Computed values

Formula, Symmetry, Method, Result
AlIn2Ag6, No. 15, DFT (r2SCAN), volume 18 Å³/atom
ReK6P4, No. 186, DFT (r2SCAN), mean spins with what they induce (Re) 0.93 μB
Ni7Sb3, No. 12, DFT (r2SCAN), plasma frequency 3.21 eV; rms Fermi velocity 2.92 ×10⁵ m/s; resistivity times mean free path 15.1 ×10⁻¹⁶ Ω m²; lowest plasma frequency 2.64 eV; highest plasma frequency 3.49 eV; resistivity times mean free path along best axis 12.5 ×10⁻¹⁶ Ω m²
Al12Pt6Ba, No. 166, DFT (r2SCAN), resistivity times mean free path along worst axis 79.6 ×10⁻¹⁶ Ω m²
C6H12Cl4Hg2N4, No. 70, hybrid DFT (HSE06), theoretical least direct gap 3.77 eV; theoretical band gap with spin-orbit coupling 3.73 eV; theoretical least direct gap with spin-orbit coupling 3.76 eV
Al4AgCu8, No. 25, DFT (r2SCAN), states at the Fermi level 0.24 per eV per atom
Ir3CuGa4, I4/mmm, DFT (r2SCAN), colour CIELAB (L*) 78; colour CIELAB (a*) 4; colour CIELAB (b*) 6; colour CIELAB (C*) 7
Ga4In9Y11, No. 65, DFT (r2SCAN), net magnetic moment 0.0 μB/atom
InAu3Pd, No. 63, DFT (r2SCAN), reflectance (450 nm) 51 %; reflectance (550 nm) 54 %; reflectance (633 nm) 69 %; reflectance (650 nm) 72 %
CuAgAsO4, No. 82, r²SCAN shifted to the HSE06 gap, refractive index at 589 nm (across c) 2.33; refractive index at 589 nm (along c) 2.00
Pd2SrBaAs2, No. 164, r²SCAN+rVV10, bulk modulus 71 GPa
InRb3Cs2Br6, No. 12, r²SCAN+rVV10, hole mass (along b) 5.2 m_e; hole mass (at 16° from [10−1]) 8.4 m_e; hole mass (at 26° from [101]) 14 m_e
Ba9As4S15, No. 160, r²SCAN+rVV10 shifted to the HSE06 gap, refractive index at long wavelengths 2.24; electronic permittivity 5.04; refractive index at 589 nm 2.37; birefringence at long wavelengths 0.083; birefringence at 589 nm 0.077; Abbe number 11
NiHCl4, No. 2, hybrid DFT (HSE06), theoretical least direct gap 3.00 eV
Sn2AlNi7As2, No. 139, DFT (r2SCAN), colour CIELAB (L*) 83; colour CIELAB (a*) -1; colour CIELAB (b*) 3; colour CIELAB (C*) 3
TaS4At, P-1, r²SCAN+rVV10, states at Fermi level with spin-orbit coupling 0.04 per eV per atom